cadmium tin phosphide chalcopyrite by derived from a search for surface states (r2SCAN) (remark: may differ on a face or cut of like energy) => surface-to-bulk band gap ratio (semilocal DFT) 100 %
beta-K2SO4-type rubidium molybdate (001) surface by r2SCAN+rVV10 (remark: perhaps lowered by a distortion) => γ_surf 0.38 J/m²